DFT results

NaBeP (P63/mmc) was studied in hybrid DFT (HSE06), where its calculated direct band gap equals 2.62 eV. Within r2SCANh, Hf7Sn3O20 (Pc) is found to have a calculated direct band gap of 3.42 eV, a theoretical density of 9.20 g cm⁻³ and an energy relative to the most stable decomposition products of 30 meV atom⁻¹. In the lab, CoF3 (hexagonal, R-3c) shows a density of 3.88 g/cm³. Within hybrid DFT (HSE06), CoF3 (Cmmm) is found to have a calculated direct band gap of 3.74 eV and a theoretical density of 3.50 g cm⁻³. Within r2SCAN+U+rVV10, RbMnO2 (P21/m) is found to have a calculated direct band gap of 2.39 eV. Within hybrid DFT (HSE06), cubic SrZrO3 is found to have a calculated direct band gap of 5.27 eV. Within DFT (r2SCAN), SrScCl5 (P21/c) is found to have a calculated direct band gap of 4.16 eV. Within DFT (r2SCAN), BeBO2F (Pna21) is found to have a calculated direct band gap of 8.09 eV. Within hybrid DFT (HSE06), K4V2O7 (C2/m) is found to have a calculated direct band gap of 5.12 eV.